Within r2SCAN+rVV10, a Sn atom (bonded to 4 F) of gaseous tin tetrafluoride (SnF4) (isolated molecule) is found to have a d_Sn-F of 1.88 Å.